| Compound | Symmetry | Case | Theory | Result |
|---|---|---|---|---|
| TiMoTe₄ | P3̄m1 | substitutional Se impurity at the Te site (Se_Te) (site 1 of 4), on 1 of 24 sublattice sites | rev-vdW-DF2 | electronic density of states near the Fermi level (within about 0.4 eV) 0.422 states/eV per atom |
| Ta₈Nb₂C₇S | Cc | widely separated impurity pair | HSE06 | electronic density of states near the Fermi level (within about 0.4 eV) 0.285 states/eV per atom |
| Ca2Pd4SnSi3 | P-4m2 | As substituting for Sn, 1 in 4 | HSE06 | electronic density of states near the Fermi level (within about 0.4 eV) 0.384 states/eV per atom |
| FePd₉Ag₂ | P4/mmm | neutral missing Pd atom (v_Pd) (site 2 of 4), 24-atom simulation cell | PBEsol | electronic density of states near the Fermi level (within about 0.4 eV) 0.939 states/eV per atom; near-E_F spin polarization -19.68 %; net magnetic moment of the simulation cell (spin only) 9.489 Bohr magnetons; largest local magnetic moment (spin contribution) 3.336 Bohr magnetons |
| Be₁₇Hf₂ | R3̄m | substitutional Zr impurity at the Hf site (Zr_Hf), on 1 of 4 sublattice sites | HSE06 | electronic density of states near the Fermi level (within about 0.4 eV) 0.134 states/eV per atom |
| TaTe₂Br₂ | C2/m | substitutional Sb impurity at the Te site (Sb_Te) (4-fold site), on 1 of 16 sublattice sites | rVV10 | electronic density of states near the Fermi level (within about 0.4 eV) 0.338 states/eV per atom |
| NbAu₂ | Cmcm | substitutional Cu impurity at the Au site (Cu_Au), on 1 of 24 sublattice sites | r²SCAN+SOC | electronic density of states near the Fermi level (within about 0.4 eV) 0.547 states/eV per atom |
| La2Ir5Ni5 | Pmmm | - | HSE03 | electronic density of states near the Fermi level (within about 0.4 eV) 0.619 states/eV per atom |